First-principles data

Calculations on SnCdCu2Se2Te2 (Fmm2, no. 42) with GGA-PBEsol yield a bulk modulus of 56 GPa.
With GGA-PBEsol, we obtain for HfNb3CN3 (P4mm, no. 99) a bulk modulus of 311 GPa.
With GGA-PBEsol, we obtain for Cs2HgSiSe4 (I-42m) a bulk modulus of 22 GPa.
With MACE-MPA-0 (machine-learned potential), we obtain for ZnCdBe2Se4 (P3m1, no. 156) a bulk modulus of 63 GPa.